First-principles data

## Fe3N2 (I4/mmm, tetragonal), +0.75% uniaxial strain along [100]
r2SCAN results
remark: not the ground state; doubtful: the cells may be in different spin or electronic states, so their differences needn't come from the stated change
lattice constant c: 11.63 Å
density: 6.568 g/cm³
mean distance to the nearest neighbour: 1.934 Å
shortest distance from Fe to its first shell of neighbours: 1.848 Å
longest distance from Fe to its first shell of neighbours: 2.086 Å
mean transverse strain: -0.094 %

## NiInSn (Ima2, orthorhombic), on the lattice of AgInSn
PET-OMat-S (machine-learned potential) results
remark: without LO-TO splitting
highest zone-center phonon frequency: 106 cm⁻¹

## Na2LiInBr2Cl4 (P1, triclinic)
r2SCAN results
volume: 26.5 Å³ per atom

## LaCuBi2 (P4/nmm, tetragonal)
r2SCAN results
computed band gap: 0.00 eV

## NiSn (Cmcm, orthorhombic)
r2SCAN results
lowest optical phonon at the zone centre (negative if imaginary): 101.4 cm⁻¹

## Co3Rh (Pm-3m), on the lattice of Ir3Rh
r2SCAN results
mean distance to the nearest neighbour: 2.710 Å
mean distance from the Co site to its 12 nearest neighbours: 2.710 Å

## Li6PO5F (F-43m, cubic)
DSH results
computed smallest direct gap: 10.14 eV

## IrRuCuAl (F-43m)
r2SCAN results
resistivity at 300 K: 18.8 μΩ cm

## Ti4ZnC2S (P-6m2, hexagonal)
r2SCAN results
density: 4.949 g/cm³
mean distance to the nearest neighbour: 2.264 Å
lattice constant a: 3.127 Å
lattice constant c: 12.40 Å
mean distance from the Ti site to its 3 nearest neighbours: 2.132 Å

## Ba4Te3O (Pm-3m, cubic)
r2SCAN results
mean electron effective mass: 0.39 electron masses

## RbCaSbI6 (P312)
MACE-MPA-0 (machine-learned potential) results
remark: without LO-TO splitting
highest zone-center phonon frequency: 179 cm⁻¹

## Pb5Se4Te (R-3m, rhombohedral)
SevenNet-0 (machine-learned potential) results
lowest optical phonon at the zone centre (negative if imaginary): 25.59 cm⁻¹

## Pd3Co2CuIn6 (R-3, rhombohedral)
r2SCAN results
remark: without LO-TO splitting
highest zone-center phonon frequency: 212 cm⁻¹

## La4Al3PtGe4 (C2, monoclinic)
optB86b-vdW results
remark: doubtful: it includes the strain energy of another functional's geometry
formation energy: -0.83 eV per atom

## Fe9Al2Zn (P-3m1)
PBEsol results
density of states within about 0.4 eV of the Fermi level: 0.799 states/eV per atom
spin polarisation near the Fermi level: -9.71 %
shear modulus (Hill average): 54.52 GPa
Young's modulus (Hill average): 147.8 GPa
highest zone-centre vibration of the computed cell: 379.6 cm⁻¹
largest spin moment on one atom: 2.321 μB

## In4GaP4As (Imm2, orthorhombic)
PBEsol results
mean electron effective mass: 0.04 electron masses